Simulation summary

When the reaction O-H* + AlMe2(OiPr) → O-AlMe(OiPr)* + CH4 (first ligand exchange) on α-cristobalite SiO2(101) with 4.9 single Si-OH groups per nm² (1.63 nm² cell) is calculated with r2SCAN+rVV10 (remark: not checked against measurements), the energy of adsorption before reaction, with negative values for bound states is -1.65 eV, the reaction energy ΔE, separated reactants → separated products is -3.20 eV, the reaction energy from separated reactants to adsorbed products, before desorption is -3.37 eV and the energy of desorption of the gaseous product is 0.17 eV.
We ran HSE06-D3(BJ)//r2SCAN+rVV10 on the etch step (*Si)SiI3 + HCl(g) → *SiH + SiI3Cl(g) (HCl breaking the last Si-Si back bond) on Si(111), with one H on each top Si atom (1.15 nm² cell) (remark: not checked against measurements) and found that its energy change on adsorption of the intact reactant (negative if bound) is -0.27 eV, its overall reaction energy (isolated reactants to isolated products) is 0.05 eV, its reaction energy from separated reactants to adsorbed products is -0.54 eV and its desorption energy E_des of the volatile product is 0.59 eV.